When InGa3AsSb3 (space group Cm) is calculated with PET-MAD-S 1.6 (machine-learned potential), the volume is 28.9 Å³ per atom.

When In2S2Se (space group R-3m) is calculated with MACE-MPA-0+D3(BJ) (machine-learned potential), the volume is 23.0 Å³ per atom.